Computed values

* clean α-Al2O3(1-102) surface, ordered monolayer of the amine C18H39N (R-NH2 → RNH2*, R = octadecyl), 2.74 molecules per square nanometre, with 2 in the computational cell: rev-vdW-DF2 (remark: this kind of calculation missed its lab check; such tilts were far too large) average tail tilt angle from the surface normal 61 deg
* CH4(ads) on bare β-phase Si3N4(10-10), molecular adsorption, coverage 0.76 nm⁻²: RPBE-D3//r²SCAN+rVV10 (remark: not checked against measurements) energy of adsorption, negative when adsorption is favorable -0.22 eV
* perovskite SrZrO3 with 1 La and 1 Na both substituting for Sr per 8 formula units, most stable of the arrangements considered, mechanically free, symmetry Pm, pseudocubic a, b, c from shortest to longest: PBEsol on r²SCAN+rVV10 geometries (remark: this method missed its lab check) optical relative permittivity parallel to a 4.71, ε∞ along b 4.67, high-frequency relative permittivity parallel to the c axis 4.69
* bixbyite In2O3, N-on-O substitution complexed with a Ti-on-In substitution, defect charge 0, C1 point symmetry: r²SCAN (remark: the structure may be metastable in r2SCAN) N–Ti bond length at the defect 1.851 Å, net μ_spin 0 μB
* dissociation of aqueous [Pd(C3H2O4)(H2O)2] into H⁺ and [Pd(C3H2O4)(OH)(H2O)]⁻, ligand, in any protonation state: malonate: ωB97M-V/SMD//B3LYP-D4 with 12 explicit outer waters plus a DLPNO-CCSD(T) correction found without them (remark: the same calculation in ωB97M-V/SMD missed its lab check; the method's mean absolute error on like measurements is 1.9 log units) pK_a at 25 °C 6.5
* Nb on Hf's site near the interface of monoclinic HfO2(001) on amorphous SiO2, 1.0 Å into the monoclinic HfO2 layer from interface 2, 7-fold coordinated by O: r²SCAN (remark: one site in one model; the same calculation in HSE06 missed its lab check) effective correlation energy U_eff at charge state 0 0.85 eV
* a free-standing (100) film of 8 cation layers cut from tetragonal (P42/nmc) ZrO2, indexed on a 3.6 × 3.6 × 5.2 Å cell, with 2 × (O replaced by 2 F) on each face per 37 Å² cell: r²SCAN+rVV10 (remark: not checked against measurements; it may have no barrier to the lower form; only metastable) surface energy γ (mean of both faces, relative to the crystal and free HF and H2O at 0 K) -0.31 J/m², ΔE vs. bulk m-phase (P21/c) and free HF and H2O at 0 K -30.0 meV per cation, ΔE above the lowest-energy configuration found for the same film 25 meV per cation, absolute value of the vacuum-level discontinuity across the film 0.00 eV
* SiFCH3(ads) → SiCH3(ads) + F(ads) on HfSi(210) (Si termination, b < c < a setting): harmonic transition-state theory on optB88-vdW//rev-vdW-DF2 (remark: the same calculation in rev-vdW-DF2 missed its lab check on barriers) base-10 logarithm of the forward reaction rate constant in s⁻¹ at 200 °C 11.4, base-10 logarithm of the forward reaction rate constant in s⁻¹ at 300 °C 11.6, base-10 logarithm of the forward reaction rate constant in s⁻¹ at 400 °C 11.8, log10 of the reverse rate constant in s⁻¹ at 300 °C, per site at unit coverages 11.6
* gaseous Zr(PH2)Cl3: ωB97X-D3(BJ) dipole moment μ 0.44 D
* perovskite CaTiO3 with 1 C for Ti in 8 formula units, stress-free, space group P1, pseudocubic axes a ≤ b ≤ c: PBEsol (remark: not checked against measurements; includes local shifts around the defects) mean Ti polar displacement along the a axis 0.027 Å, mean Ti polar displacement along the b axis 0.031 Å, average polar shift of Ti in the c direction 0.077 Å
* single Sn atom adsorbed at the B step edge (triangular microfacet) of Ir(111): r²SCAN+rVV10 (remark: the program warned about an electronic state) ΔE(terrace → step foot) -0.792 eV
* amorphous InGaZnO4 with 6.9 OH per nm², band of the rock of SiH3 bonded to O (2 modes per cell) at the reacting site before the step O-H* + O-SiH3* → (O)2SiH2* + H2 (earlier: SiH3(NiPr2) binds at O-H and loses NiPr2 as HNiPr2), 1.2 nm² cell: rev-vdW-DF2 (remark: not checked against measurements; one small patch, and a learned potential made the glass) infrared intensity I⊥ (per cell, field perpendicular to the surface plane) 25 km/mol
* reactant-side complex (gas-phase protolysis, SiBr2(OH)2 + H2O → SiBr(OH)3 + HBr), 2S+1 = 1: r²SCAN-D4//ωB97X-D3(BJ) (remark: not checked against measurements) 298 K enthalpy referenced to the isolated reactants -32.2 kJ mol⁻¹
* bare AlN(10-10), surface N atom (bonded to 3 Al, and to Hf of the adsorbate; 0.2 Å above the adsorbate-free surface's top heavy atom) beside adsorbed HfCp(NMe2)3 (with a ligand detached from its metal), coverage 0.59 per nm²: r²SCAN+rVV10 (remark: partly dissociated, with a bond stretched by over 18%; at best metastable, as a reacted form is lower) smallest bonded N–Al distance 1.91 Å, largest bond length d(N–Al) 1.94 Å, length of the N-Hf bond to the adsorbed species 2.18 Å
* (Zn, Mo):ZrO2, antipolar orthorhombic Pbca, Zn/(all cations) = 3.12%, Mo/(all cations) = 3.12%, stress-free, Zr30ZnMoO64 SQS supercell, one configuration: PBEsol (remark: not checked against measurements) relative energy with respect to the ferroelectric Pca2_1 phase -10.4 meV per formula unit
* hydrogen loss from adsorbed CH3CH(CH3)OH (CH3CH(CH3)OH* → CH3CH(CH3)O* + H*) on the Ru(0001) slab carrying 1.9 preadsorbed C5H4Me groups per nm², surface cell area 1.59 nm²: rev-vdW-DF2 (remark: this method missed its lab check on clean surfaces' barriers; any barrier to entering the layer is left out) apparent activation barrier, referenced to the gas-phase reactant -0.20 eV
* an N dangling bond (backed by two Si) with added H near the interface of Si3N4 on the polar faces of GaN, 3.4 Å into the amorphous Si3N4 from interface 2, the N face, (000-1), of GaN against Si3N4: HSE06 (remark: one site in one model; the defect moves or rebonds away from this site; its rebonding leaves an atom further out short of a bond; a lower structure may be missing; a form with H as a separate proton is probably lower; not checked against measurements) binding energy relative to an isolated H atom (positive if bound) with the Fermi level at the valence band maximum of GaN 3.25 eV
* clean GaSb(110) surface, reaction AsH3(g) → AsH2* + H* (dissociative adsorption; AsH2 goes to the Ga atom and H to the Sb atom) at two bonded surface atoms (bare Ga and bare Sb), 1.58 nm² surface cell: r²SCAN+rVV10 (remark: this method missed its lab check on barriers) surface reaction barrier from the adsorbed reactant, E_act 1.07 eV, transition-state energy relative to the separated reactants 0.43 eV, barrier for the reverse reaction 0.67 eV
* reaction in which ClO⁻ in water oxidizes the silicon–silicon bond of the Si model cluster Si(SiH3)(OH)2-SiH3, 3 additional explicit water molecules, 1 M etchant, single-step oxidation: ωB97M-V/C-PCM//B3LYP-D4 (remark: this method missed its lab check; the change with temperature is unreliable; only the oxidant's O transfer was searched, and its Cl transfer may be much faster) common logarithm of the transition-state theory (TST) rate per bond per second in 1 molar etchant at 80 °C 5.7
* gaseous GeH2(NMe2), name: (dimethylamido)dihydridogermanium: binary-encounter-Bethe (BEB) theory on G0W0 levels//ωB97X-D3(BJ) (remark: not checked against measurements) electron kinetic energy at the ionisation cross-section peak (E_peak) 67 eV
* uncoated rutile-phase SnO2(110), ordered monolayer of the alcohol C10H5F17O (R-OH → RO* + H*, R = 1H,1H,2H,2H-perfluorodecyl, H* on a surface anion), 2.33 molecules per square nanometre, with 1 in the computational cell: rev-vdW-DF2 (remark: this kind of calculation missed its lab check; sensitive to the slab's thickness; such changes were mostly too negative) ΔWF upon coating (vacuum-level offset, band bending not included) -0.28 eV
* hexagonal GaN, Rh-on-Ga substitution, charge +1, spin 1/2, about C1 symmetry, nucleus: Ga with 4 N at 1.94 to 1.99 Å, 3.24 Å from the atom with the most spin: HSE06 (remark: the isotropic part lacks core polarization) isotropic hyperfine parameter a(⁶⁹Ga) 25.7 MHz, b(⁶⁹Ga) (axial hf term, A∥ = a + 2b) 2.42 MHz
* HfZrO4 [P-1], Ta in an interstitial position, atomically ordered alloy: r²SCAN (remark: the spin is unsure; a lower state may be missing) number of unpaired electrons in the 0 charge state 1, number of unpaired electrons in the -1 charge state 0.0
* amorphous In-Ga-O with In:Ga = 1:2, Ga atom (bonded to 4 O; 3.58 Å from the defect) at interstitial H (charge -1; as H on metal; nearest metals Ga at 1.7 Å, Ga at 1.9 Å, In at 3.3 Å, Ga at 3.4 Å and Ga at 3.4 Å): HSE06 on r²SCAN geometries (remark: such values missed their lab check; a learned potential made the glass; usually not the lowest form at this charge) ⁷¹Ga quadrupolar coupling constant C_Q 14.7 MHz
* bare monoclinic-phase HfO2 (001) substrate, surface Hf atom (bonded to 4 O, and to 2 Cl of the adsorbate; 0.8 Å below the adsorbate-free surface's top heavy atom) beside intact adsorbed HfCl4, adsorbed at an areal density of 0.95/nm²: r²SCAN ΔSCF on r²SCAN+rVV10 geometries (remark: its lab check passed, but had no case like this; the surface is metastable, as it has a lower form; partly dissociated, with a bond stretched by over 18%; a bond of the surface opens; less sure for a transition metal in a compound) ΔEB(Hf 4f7/2) relative to the substrate line 0.29 eV, Hf 4f7/2 initial-state shift vs. the substrate line 0.20 eV, final-state term of ΔEB(Hf 4f7/2) relative to the substrate peak 0.09 eV
* h-BN [P63/mmc], C on B's site next to Mg on B's site, at the measured lattice, charge +1, spin 1/2, about C1 symmetry, nucleus: B with 3 N at 1.42 to 1.44 Å, 1.42 Å from the atom with the most spin: PBEsol on HSE06 geometries isotropic ¹¹B hyperfine coupling constant -10.0 MHz, dipolar hyperfine coupling T of ¹¹B (A∥ = a_iso + 2T) 2.81 MHz, ¹¹B quadrupolar coupling constant CQ 3.48 MHz, site spin magnetisation (Voronoi-cell integration) 0.004 electrons
* the aqueous cleavage of the Ge-O bond of Ge(OH)F2-OSiH3 (a cluster model of SiGe's oxide) by H2O2 (keeping its O-O bond), 3 further explicit waters, etchant at 1 mol/L, associative path: ωB97M-V/SMD//B3LYP-D4 (remark: this method missed its lab check; no saddle was found, so a constrained structure stands in for it; in ωB97M-V/SMD it lies below a neighboring minimum, so is no barrier from that side) Gibbs energy of activation Δ‡G for TS1 measured from the isolated reactants (formation of the Ge-O bond, 25 °C) 23.8 kJ mol⁻¹
* heavily doped Si (Fd-3m) with Cd substituting for 1.56% of the host atoms (7.7×10²⁰ cm⁻³), periodic charge-neutral doping, pristine r2SCAN lattice constants, SOC not included: TASK on r²SCAN geometries (remark: not checked against measurements; its carriers are neither clearly free nor bound; the valence band edge is ill-defined) computed average position of the spin-minority impurity-derived gap band with respect to the valence band top 0.28 eV, computed bottom of the dopant-induced minority-spin band in the bandgap, referenced to the top of the valence band 0.10 eV, computed in-gap IB maximum, E_max − Ev (minority spin) 0.54 eV, occupied fraction of the minority-spin impurity band in the gap 18 %, Cd contribution to the minority-spin impurity band in the band gap 18 %, fraction of the minority-spin in-gap impurity band localized on the nearest neighbors of Cd 29 %
* amorphous In-Ga-O with In:Ga = 2:1, O atom (bonded to 2 In and 1 Ga; to 2 In and 2 Ga without the defect; 3.19 Å from the defect) at an O vacancy holding two H (charge +2; as one H on metal and a hydroxyl; the missing O was bonded to 2 In and 1 Ga; nearest metals Ga at 1.9 Å, In at 2.2 Å, In at 2.2 Å, In at 3.4 Å and In at 3.7 Å): HSE06 on r²SCAN geometries (remark: such values missed their lab check; a learned potential made the glass) ¹⁷O C_Q 3.85 MHz
* a Ga vacancy near the interface of pseudomorphic Al0.25Ga0.75N on GaN(0001), 1.0 Å into the Al0.25Ga0.75N from interface 2, the N face, (000-1), of GaN against Al0.25Ga0.75N, at a site bonded to 4 N: HSE06 (remark: one site in one model; the defect moves or rebonds away from this site; this method missed its lab check) A_iso(14N) of the atom with the highest spin population, q = +2 54.0 MHz
* α-cristobalite SiO2(101) with 4.9 single silanols per nm², band of the torsion of OH bonded to Si (one mode per cell) at the reacting site before the step O-HfI3* + H → O-HfI2* + HI (earlier: HfI4 binds at O-H and loses I as HI), 1.6 nm² cell: PBEsol (remark: such values missed their lab check in r2SCAN+rVV10) band position (harmonic approximation) 477 1/cm
* gaseous Sb(NMe2)3, name: tris(dimethylamido)antimony: binary-encounter-Bethe (BEB) theory on Hartree-Fock orbitals with an ωB97M-V threshold (remark: this method missed its lab check) total electron ionization (EI) cross-section maximum 27.6 Å²